Formula; System; Theory; Remark; Isotropic component of the aluminum-27 hyperfine interaction [MHz]; ²⁷Al dipolar hyperfine coupling b (A∥ = a_iso + 2b) [MHz]
w-AlN; hafnium incorporated on the aluminum sublattice neighboring magnesium incorporated on the aluminum sublattice, charge -1, spin 1/2, about Cs symmetry, nucleus: Al with 4 N at 1.89 to 1.93 Å, 2.98 Å from the atom with the most spin, mean of 2 alike; r2SCAN on HSE06 geometries; the isotropic part lacks core polarization; 14.6; 7.98